| Formula | Symmetry | Case | Method | Remark | Result |
|---|---|---|---|---|---|
| CuPdNi3 | Cmcm | - | MACE-MPA-0 (machine-learned potential) | - | shear modulus (Hill average) 75.14 GPa; Young's modulus (Hill average) 196.8 GPa; highest zone-centre vibration of the computed cell 240.9 cm⁻¹; energy of mixing from Pd4Cu and Ni4Cu in the I4/mmm structure 39.75 meV/atom; Poisson's ratio (Hill average) 0.310; longitudinal speed of sound in a polycrystal 5.358 km/s |
| YNiF5 | C2/c | - | GGA-PBEsol | not the ground state | elastic Debye temperature 418.9 K |
| antimony telluride | - | S_Te defect (3-fold site) in a sheet, 1 in 36 | DFT-LDA | - | ionization potential 5.2 eV |
| Ga2GeSe | I-42d | - | r²SCAN | - | calculated band gap 0.8 eV |
| Zr8Ga4BC3 | R-3m | - | r2SCAN+SOC | doubtful: it includes the strain energy of another functional's geometry | energy of formation -0.8 eV per atom |
| Te2Se | R3m | Sb_Se defect, 1 in 16 | r2SCAN+D3(BJ) | - | lattice constant a 4.064 Å; lattice constant c 19.54 Å; mean distance from the doped site to its 3 nearest neighbours 2.957 Å; change in volume per atom -0.146 % |
| Al5AsTe2Se2 | Immm | - | GGA-PBEsol | - | mean distance from Te to its 6 nearest neighbours 2.831 Å |
| TaPd2Cu | P4/mmm | - | EAM (force field) | - | volume 15 Å³ per atom |
| SnAu5Y6 (010) | Cmmm | 22.8 Å film | DFT-LDA | doubtful: it includes the strain energy of another functional's geometry | surface energy 1.2 J/m² |
| La2Mg2Sb2N | I4/mmm | - | HSE | doubtful: it includes the strain energy of another functional's geometry | energy of formation -1.1 eV per atom |
| Sc2Cu2In | P4/mbm | (100) surface, 14.3 Å film | optB86b-vdW | doubtful: it includes the strain energy of another functional's geometry | surface energy 1.6 J/m² |
| Ni6Rh3Co5Pt2 | C2 | - | r²SCAN | - | density 11.59 g/cm³; mean distance to the nearest neighbour 2.484 Å; lattice constant a 5.150 Å; lattice constant b 20.52 Å; lattice constant c 4.464 Å; β of the conventional cell 125.2 ° |
| TiNb2Si2 | P4/mbm | - | GGA-PBEsol | - | bulk modulus 193 GPa |
| Ti2Si5C7 | R3m | P_Si defect (site 2 of 5), 20% P | DFT-LDA | doubtful: the moment doesn't fit the electron count, so bands are partly filled on this k-mesh | net spin moment of the cell 0.651 μB; largest spin moment on one atom 0.423 μB |
| Zr4GaSnN2 | P-6m2 | neutral N vacancy, 32-atom cell, from the pure elements | HSE | doubtful: it includes the strain energy of another functional's geometry | defect formation energy 4.3 eV |
| Sn3AgHf5 | P63/mcm | neutral Hf_Ag defect, 36-atom cell, from the pure elements | GGA-PBEsol | - | defect formation energy 1.0 eV |
| AuHS | Aem2 | ultrathin sheet, 1 layer | r²SCAN | - | ionization potential 5.0 eV |
| Cr2CuTe4 | I41/amd | Ga_Cu defect, 1 in 4 | GGA-PBEsol | - | density of states within about 0.4 eV of the Fermi level 0.295 states/eV per atom; spin polarisation near the Fermi level 43.71 %; net spin moment of the cell 22.44 μB; largest spin moment on one atom 2.943 μB |
| BaSO4 | Pnma | (001) surface, 7.1 Å film | HSE | - | calculated band gap 6.8 eV |
| Ag2W2ZrHf | Imma | - | GGA-PBEsol | - | density of states within about 0.4 eV of the Fermi level 0.514 states/eV per atom; shear modulus (Hill average) 67.01 GPa; Young's modulus (Hill average) 178.1 GPa; highest zone-centre vibration of the computed cell 213.6 cm⁻¹; Poisson's ratio (Hill average) 0.329; longitudinal speed of sound in a polycrystal 4.426 km/s |
| AlIr2Mg2 | Immm | - | GGA-PBEsol | - | density of states within about 0.4 eV of the Fermi level 0.409 states/eV per atom |
| NiAs-type SnAu | - | Ga_Au defect, 6.25% Ga | mBEEF | - | density of states within about 0.4 eV of the Fermi level 0.360 states/eV per atom |
| palladium sulfide | P63/mmc | - | r²SCAN | - | density of states within about 0.4 eV of the Fermi level 0.554 states/eV per atom |
| Sn7ZnIr4 | Fd-3m | far pair | r²SCAN | doubtful | density of states within about 0.4 eV of the Fermi level 0.500 states/eV per atom; interaction energy of the pair (negative for attraction) 0.003 eV |